We ran HISS on a Si dangling bond (backed by three O) with P in place of the Si near the interface of SiO2 on Si(001) (a-SiO2 side of interface 1, d = 3.1 Å) (remark: one site in one model; shallow levels aren't counted) and found that its charge state stable for all Fermi levels in the Si band gap is 0.00 e.